Task: estimate the r²SCAN+rVV10 result for BaIn (Cmcm).
Answer: elastic shear modulus 14 GPa and Young's modulus E 34 GPa

Task: estimate the r2SCAN meta-GGA result for the (112) surface of chalcopyrite BeGeP2 (remark: may be polar).
Answer: surface formation energy 1.33 J m-2

Q: What does HSE06 hybrid DFT give for Bi3In5S12 (P-1)?
A: The V/N is 23.4 Å^3/atom.

Task: estimate the r2SCAN meta-GGA result for Th2Mn2C3 (C2/m).
Answer: maximum atomic magnetic moment μ_max 2.23 μ_B, net magnetization 0.00 T, magnitude of the spin polarisation of the Fermi-level density of states 0.00 % and min(E_non-FM) − E_FM -144 meV per magnetic atom

Task: estimate the r²SCAN+rVV10 result for Sc3SnB (Pm-3m).
Answer: elastic shear modulus 76 GPa and Young's modulus E 178 GPa

Q: What does r2SCAN meta-GGA give for Fe10GaB3 (Fm-3m)?
A: The formation energy per atom is -0.09 eV atom⁻¹.

Task: estimate the r²SCAN, from the optical spectrum result for Fe5Zn4 (I4/mmm).
Answer: intraband plasma frequency 5.66 eV

Task: estimate the Boltzmann equation in r²SCAN+rVV10 result for Gd2Ni2Cl (P-6m2).
Answer: off-diagonal fraction κ_OD/κ_L at room temperature (BTE, r2SCAN) 6.66 % and average phonon linewidth-to-frequency ratio at room temperature from the Boltzmann transport equation with r2SCAN 4.29 %

Q: What does r2SCAN meta-GGA give for Ce2Pt8B (Amm2)?
A: The formation energy per atom is -0.88 eV atom⁻¹.

Task: estimate the r2SCAN meta-GGA result for AgZnInSe3 (Cm).
Answer: κ_L along a at room temperature (BTE, r2SCAN) 1.59 W/(m·K), lattice thermal conductivity along the b axis at room temperature (BTE, r2SCAN) 2.12 W/(m·K), c-axis lattice thermal conductivity at room temperature from the Boltzmann transport equation with r2SCAN 1.59 W/(m·K), phonon mean free path at which the normalized cumulative κ_L reaches 0.5 (BTE with r2SCAN, T = 300 K) 49.7 nm, lattice contribution to the thermal conductivity at room temperature (directional average, single isotope per element, r2SCAN + BTE) 1.80 W/(m·K) and four-phonon contribution to the total scattering rate of heat-carrying phonons at room temperature (BTE, r2SCAN) 31.3 %

Task: estimate the r²SCAN+U result for MgTi2O5 (C2/c).
Answer: magnetic moment 0.00 Bohr magnetons per atom

Q: What does r2SCAN meta-GGA give for SrPtGe2 (Immm)?
A: The elastic shear modulus is 48 GPa and the Young's modulus E is 122 GPa.

Q: What does HSE06 hybrid DFT give for Cu6TaNbTe8 (P-4m2)?
A: The calculated band gap E_g is 1.56 eV.

Q: What does r²SCAN+rVV10 give for NaGaTe2 (I4/mcm)?
A: The κ_L along a at room temperature (BTE, r2SCAN) is 0.56 W/(m·K), the lattice thermal conductivity along the b axis at room temperature (BTE, r2SCAN) is 0.56 W/(m·K), the c-axis lattice thermal conductivity at room temperature from the Boltzmann transport equation with r2SCAN is 2.10 W/(m·K), the phonon mean free path at which the normalized cumulative κ_L reaches 0.5 (BTE with r2SCAN, T = 300 K) is 6.5 nm, the lattice contribution to the thermal conductivity at room temperature (directional average, single isotope per element, r2SCAN + BTE) is 1.10 W/(m·K) and the four-phonon contribution to the total scattering rate of heat-carrying phonons at room temperature (BTE, r2SCAN) is 27.4 %.

Task: estimate the full matrix elements in PBEsol, on HSE06's bands result for ilmenite-type ZnGeO3 (R-3).
Answer: μ_h from full matrix elements 3 cm²/(V s)

Q: What does a thermal average over PBEsol's bands (fitted to HSE06's) give for SrCa3O4 (Pm-3m)?
A: The conduction-band conductivity mass m*_σ based on HSE06 band energies is 0.580 m₀.